1. gaseous Sr(C5Me5)⁻, singlet, anion of: (pentamethylcyclopentadienyl)strontium: ωB97X-D3(BJ) Hirshfeld charge on the Sr atom -0.32 e, Hirshfeld charge on the pentamethylcyclopentadienyl ligand -0.68 e
2. diamond cubic Si (Fd-3m), Rh on Si's site, with the pure elements as reservoirs: HSE06 (remark: a hybrid suits this metal reservoir poorly; not checked against measurements) formation energy with Fermi level in mid gap 0.49 eV, most stable charge with Fermi level in mid gap 0.00 e, formation energy with Fermi level at valence band top (charge +1) -0.04 eV, formation energy with Fermi level at valence band top (charge 0) 0.49 eV
3. an isolated pair of neutral Ca and Ba atoms, lowest electronic state found, relative to the separate atoms: scalar-relativistic Hartree-Fock (remark: not checked against measurements) interaction energy (1.3 Å apart) 70.96 eV, interaction energy (1.4 Å apart) 52.24 eV, interaction energy (1.5 Å apart) 39.07 eV, interaction energy (1.6 Å apart) 29.34 eV, interaction energy (1.8 Å apart) 16.75 eV, interaction energy (2 Å apart) 9.719 eV
4. amorphous Ga-Zn oxide (Ga:Zn = 5:1), Ga atom (neighbours O at 1.80, 1.83 and 1.84 Å; nearest metal Ga at 2.51 Å; 4.83 Å from the defect) with the most spin in its sphere at an O vacancy holding one H (charge 0; as H on metal; the missing O was bonded to 3 Ga; nearest metals Ga at 1.7 Å, Ga at 1.8 Å, Ga at 2.4 Å, Ga at 3.4 Å and Ga at 3.7 Å): HSE06 on r2SCAN geometries (remark: a learned potential made the glass; this form is never the stable one in HSE06) net s spin on the atom (in its PAW sphere) 0.065 electrons, net p spin on the atom (in its PAW sphere) 0.120 electrons, net d spin on the atom (in its PAW sphere) 0.019 electrons